Calculated properties

r²SCAN gives NaLi3Pb2O6 [C2/m] a conduction-band density-of-states effective mass of 0.38 m_0, a NC (300 K) of 6e+18 cm⁻³, a CB1–CB2 separation of 2.44 eV, a hole effective mass mh* of 3.0 m_0, a valence band DOS mass of 7.8 m_0 and a Nv at 300 K of 5.5e+20 cm⁻³.
r2SCAN+U gives Zn2FeV3O11 [P-1] a VB1–VB2 splitting in the spin channel of the VBM of 0.01 eV.